1. amorphous SiO<sub>2</sub> with 4.1 OH per 100 Å² of surface, bis(cyclopentadienyl)dimethylhafnium adsorbed on a full inhibitor layer of butylphosphonic acid (bound by BuPO3H2 + OH* → PC4H10O3* + H2O; 3.4 per nm²), less one molecule per cell,, in-plane cell area 1.45 nm²: optB88-vdW//r2SCAN+rVV10 (remark: not checked against measurements; one patch of a glass that a learned potential made; the slab has a lower form) molecular adsorption energy (negative if bound) -1.14 eV